DFT results

LAK on r2SCAN geometries gives an O atom (bonded to 1 In and 3 Zn; 3.41 Å from the defect) at interstitial H (charge +1; as a hydroxyl; nearest metals Zn at 2.3 Å, In at 2.6 Å, In at 2.8 Å, In at 2.9 Å and Zn at 3.2 Å) in amorphous ternary oxide containing indium and zinc in a mole ratio of 1 to 2 (remark: such values missed their lab check; a learned potential made the glass) a ¹⁷O quadrupolar coupling constant C_Q of -4.13 MHz.